DFT (r2SCAN) run on hexagonal Be2SiC2 (#186) finished: shear elastic modulus = 144 GPa, Young's modulus E = 343 GPa